First-principles data

Within r2SCAN+rVV10, tetragonal Am2Bi (#139) is found to have a site moments (Bi) of -0.15 μB.